Calculated properties

crystal  system  method  remark  result
gaseous Zr(NMe2)3(OSiH3)  name: tris(dimethylamido)(siloxo)zirconium  binary-encounter-Bethe (BEB) theory on G0W0 levels//ωB97X-D3(BJ)  not checked against measurements  total EI cross section (70 eV) 37.2 Å²; total EI cross section (100 eV) 36.1 Å²; total EI cross section (200 eV) 28.6 Å²; total EI cross section (500 eV) 16.7 Å²; total EI cross section (1000 eV) 10.1 Å²
fluorinated monoclinic HfO<sub>2</sub>(-111) surface at a F coverage of 18.3 nm⁻²  reaction Hf* + 4 F* + 2 SiH4(g) → Hf vacancy + HfH2F2(g) + 2 SiH3F(g) at a top Hf atom (originally bonded to 6 F; already out on the surface, 6.3 Å from its lattice site), on a reconstructed surface, cell area 1.31 nm²  ωB97M-V//r2SCAN+rVV10  r2SCAN+rVV10 missed its lab check on which materials etch; the surface has many rebuilt forms, and lower ones may exist; the surface is metastable, as it has a lower form  overall reaction energy per atom removed 4.58 eV
activated complex in the gas-phase protolytic reaction between SiCl<sub>3</sub>F and HF that yields SiCl<sub>2</sub>F<sub>2</sub> and HCl  via the spin-singlet route  ωB97X-D3(BJ)  -  magnitude of the imaginary vibrational frequency 302 cm-1; net Hirshfeld charge on the first reactant moiety -0.11 e
bare ZnO(10-10) in the wurtzite structure  ordered monolayer of the sulfonic acid C4H10O3S (R-SO3H → RSO3* + H*, R = butyl, H* on a surface anion), molecular coverage 3.98 nm⁻², 2 per periodic cell  rev-vdW-DF2  this kind of calculation missed its lab check; such tilts were far too large  mean tilt angle θ of the tails relative to the surface normal 41 °